We ran r2SCAN+rVV10 on a freestanding sheet of 2H-I2Pb (P-3m1, #164) (2-layer slab) and found that its EA is 3.73 eV.

When an O-on-C substitution (OC) in CN4Ta2W3 (P-6m2, #187) (1 in every 4 substituted) is calculated with PBEsol, the mean density of states in a window of roughly ±0.4 eV centred on E_F is 0.370 states/eV per atom.